Y4Fe4InGa (C2/m) / r²SCAN+rVV10 / volume: 19.8 Å³ per atom
monoclinic Zn4SeTe2S (Cm) / DFT-LDA / volume: 23.4 Å³ per atom